Calculated properties

BaHf2O6Sr in P4/mmm, no. 123, under +1.5% shear between [110] and [001] | r²SCAN | energy relative to the unstrained cell 0.928 meV/atom | shear stress 1.411 GPa